Simulation summary

Compound & Case & Method & Mean bond length from Zn to the ligand's carbonyl O [Å] & Mean bond length from Zn to water [Å] & Number of hydrogen bonds donated to the outer waters & Number of hydrogen bonds accepted from the outer waters \\
\hline
aqueous [Zn(C5H7O2)(H2O)4]⁺ & octahedral, singlet, ligand bound by 2 carbonyl O; ligand, in any protonation state: acetylacetonate & B3LYP-D4/C-PCM with 12 explicit outer waters & 2.076 & 2.154 & 8 & 5 \\